Computed values

Ba2CaNbO6 (C2/m) / vdW-DF / DOS near EF (about ±0.2 eV): 0.957 states/eV per atom
Mg2GeSe4 (Fd-3m), -0.75% biaxial strain in the (001) plane / r²SCAN / total energy per atom referenced to zero strain: 0.725 meV atom⁻¹ / average in-plane stress (tensile positive): -0.656 GPa
BaCoO₂H (P4/mmm) / MACE-MPA-0 (machine-learned potential) (remark: without LO-TO splitting) / ω_max(Γ): 756 1/cm
CBrN (P4/nmm), external pressure of 1.5 GPa / HSE06+D3 / calculated Eg (direct): 6.821 eV
La₂MnCuSi₄ (Amm2) / r²SCAN / V/N: 19.3 Å3/atom
CoPtCu₅ (Cm), (001) in-plane biaxial strain of +2% / GGA-PBEsol / largest Pt–ligand distance in the first coordination shell: 2.663 Å / out-of-plane strain ε⊥ for the (001) orientation: -1.656 %
Hg2Ge2PAs3 (C2) / PET-OMat-S (machine-learned potential) / formation energy per atom: 0.05 eV/atom
Ru₆CoAl (Pm3̄) / GGA-PBEsol (remark: doubtful) / net spin moment: 0.26 μ_B/atom
Mn₂CuIn (F4̄3m) / MS-PBEl / DOS near EF (about ±0.2 eV): 0.498 states/eV per atom / Fermi-surface average of vF: 4.174 10⁵ m/s / electron spin polarization in an energy window around EF: -10.01 % / maximum site-projected spin moment: 3.689 μ_B
CrPt₂Sn (Fm3̄m) / HLE17 (remark: not the ground state) / net spin moment: 1.08 μ_B/atom
Nb₂Ta₄Mo₃ (P3̄m1), in the Nb₂W₄Mo₃ lattice / r²SCAN / calculated band gap: 0.00 eV
MnGa₂BiO₈ (Cmmm), in the MnGa₂SbO₈ lattice / TM / net spin moment: 0.17 μ_B/atom
LiBa₂AgAs₂ (P6̄m2) / N12 / bulk modulus B: 42 GPa
tetragonal InTe (I4/mcm), uniaxially strained by +1.6% along [001] / BEEF-vdW / median optical transition energy: 2.745 eV / total energy per atom referenced to zero strain: 1.155 meV atom⁻¹ / tension-positive uniaxial stress: 0.667 GPa
Ag4Cu3Al (I4/mmm) / r²SCAN / DOS near EF (about ±0.2 eV): 0.284 states/eV per atom
C₁₆H₈F₆O₆S₂ (P1̄) / LDA (remark: doubtful) / electron effective mass m*: 3.31 m₀
Zr2Au4Mg3 (P-3m1) / r2SCAN+SOC (remark: doubtful: it includes the strain energy of another functional's geometry) / formation energy per atom: -0.55 eV/atom
CaBAsO₅ (P3₁21) / LAK (remark: doubtful) / hole effective mass mh* harmonically averaged over directions: 1.472 m₀
PtAl₄Sn (P4/mmm) / r2SCAN+SOC / formation energy per atom: -0.42 eV/atom
SrLiTeF (P4/nmm) / LDA / calculated Eg (direct): 2.542 eV
CrPd₂ (Fmmm) / rSCAN / calculated band gap: 0.00 eV
TiOsFeAl (F4̄3m), +3.6% equibiaxial strain in (001), other strain components zero / r²SCAN (remark: doubtful) / Fermi-surface average of vF: 2.574 10⁵ m/s / electron spin polarization in an energy window around EF: -52.58 % / orbital magnetic moment of the most magnetic element: 0.106 μ_B / total energy per atom referenced to zero strain: 40.04 meV atom⁻¹
Tm2O2Se (P-3m1) / GGA-PBEsol / net spin moment: 0.76 μ_B/atom
HfMn2Ni9 (P4/mmm) / GGA-PBEsol (remark: without LO-TO splitting) / ω_max(Γ): 287 1/cm